DFT results

Compound, Space group, Case, Method, Remark, Result
AlZn2CuS4, I-4, -, PBEsol, without LO-TO splitting, highest optical phonon frequency at Γ 437 1/cm
Ag2In2SeS3, C2, +0.5% biaxial strain in the (001) plane, r2SCAN, -, strain-induced change in total energy 0.223 meV/atom; ⟨σ∥⟩ (tension positive) 0.280 GPa
CsTaOBrF3, P1, -, HSE06+D3(BJ), doubtful, average electron effective mass 1.57 m₀
Ca2BiTaO6, R-3, -, r2SCAN, -, ΔEf -2.75 eV/atom